At the HSE level, a neutral Nb vacancy in Nb2CrMn (P4/mmm) (32-atom cell) shows a DOS within ~0.4 eV of EF of 0.647 states/eV per atom.

At the TASK level, the neutral N interstitial in tetragonal Sr8PtBi5 (I-4) (28-atom cell) shows a DOS within ~0.4 eV of EF of 0.150 states/eV per atom.

According to r²SCAN+rVV10, tetragonal Ta3MnRu2 (P4/mmm) has a DOS within ~0.4 eV of EF of 0.699 states/eV per atom.

At the r²SCAN-L level, As substituting for Si in Y2PtSi3 (P6/mmm) (1 in 12) shows a DOS within ~0.4 eV of EF of 0.321 states/eV per atom.

At the vdW-DF3-opt2 level, neutral antisite Ni on the Ge sublattice (9-fold site) in orthorhombic Hf2TiNi4Ge4 (Immm) (33-atom cell) shows a DOS within ~0.4 eV of EF of 0.553 states/eV per atom.

At the HSE level, NiAgAl3 (P3m1) shows a DOS within ~0.4 eV of EF of 0.179 states/eV per atom.

According to r²SCAN, Ru2Co2Cu4Al7Cd (I4mm) (close pair) has a DOS within ~0.4 eV of EF of 0.300 states/eV per atom.

According to r²SCAN+SOC, a neutral Al vacancy (8-fold site) in Ru2CuAl3 (P4/nmm) (24-atom cell) has a DOS within ~0.4 eV of EF of 0.362 states/eV per atom.

At the GGA-PBEsol level, the neutral H interstitial in rhombohedral Ca2RhPt3 (R-3m) (24-atom cell) shows a DOS within ~0.4 eV of EF of 0.542 states/eV per atom.

According to vdW-DF-cx, Y3Ru2Al9 (Immm) has a DOS within ~0.4 eV of EF of 0.414 states/eV per atom.

According to GGA-PBEsol, rhombohedral Zr6GaO (R-3) has a DOS within ~0.4 eV of EF of 0.902 states/eV per atom.

At the HISS level, tetragonal MoIr2Al (P4/mmm) shows a DOS within ~0.4 eV of EF of 0.194 states/eV per atom.